a-InGaZnO₄ cooled at a rate of 270 × 10¹² K/s, O atom (neighbours Ga at 1.86 Å (which has 4 O), In at 2.25 Å (6 O), In at 2.32 Å (6 O)), no defects, quench no. 5, restructured to lower energy, spectral broadening 1 eV, energy calibration based on the experimental peak position of ZnO by r2SCAN with a full core hole (remark: not checked against measurements; a learned potential made the glass) => O K-edge absorption cross section at the 1st of 3 peaks 1.33 Mb, O K-edge absorption cross section at the 2nd of 3 peaks 0.77 Mb, O K-edge absorption cross section at the 3rd of 3 peaks 0.64 Mb